Task: estimate the HSE result for the (010) facet of monoclinic Ru$_{2}$Co$_{3}$Ni$_{2}$ intermetallic (#8) (slab thickness = 3.6 Å) (remark: doubtful).
Answer: WF 4.4 eV

Q: What does PBEsol+SOC give for the (001) surface of Ta6Mo5Co (Immm) (6.7 Å film)?
A: The WF is 4.9 eV.

Q: What does GGA-PBEsol give for the (100) facet of monoclinic Au$_{9}$Sn intermetallic (#12) (slab thickness = 14.0 Å)?
A: The WF is 5.1 eV.

Q: What does r²SCAN give for the (100) facet of tetragonal Mn$_{2}$FeCo intermetallic (#139) (slab thickness = 6.9 Å) (remark: doubtful)?
A: The WF is 4.5 eV.

Q: What does r²SCAN give for a neutral missing indium atom in a sheet of InSe$_{2}$ (indium selenide) (24 atoms per supercell) (remark: doubtful)?
A: The WF is 5.6 eV.

Q: What does r²SCAN give for the (110) facet of tetragonal Hf$_{4}$MoPd$_{3}$ intermetallic (#123) (slab thickness = 9.2 Å)?
A: The WF is 4.0 eV.

Q: What does r²SCAN give for the (11$\bar{2}$0) facet of rhombohedral Pd$_{2}$Te$_{3}$ (palladium telluride) (#166) (slab thickness = 8.2 Å)?
A: The WF is 4.7 eV.

Q: What does vdW-DF-cx give for a (110) film of WRh (about 8 Å thick ({100} on the underlying cubic axes), with Ir for the outermost Rh)?
A: The WF is 5.1 eV.

Q: What does r²SCAN give for the (100) facet of tetragonal MoIr$_{8}$ intermetallic (#139) (slab thickness = 8.1 Å)?
A: The WF is 4.8 eV.

Task: estimate the HISS result for the (100) facet of tetragonal Zr$_{6}$C$_{2}$N (#136) (slab thickness = 10.8 Å).
Answer: WF 3.0 eV

Task: estimate the r²SCAN result for a (110) surface slab of Y$_{4}$RuCu$_{3}$ intermetallic (approximately 7 Å thick).
Answer: WF 3.4 eV

Q: What does HISS give for the (001) surface of Ag8Sn (I4/mmm) (6.1 Å film)?
A: The WF is 4.1 eV.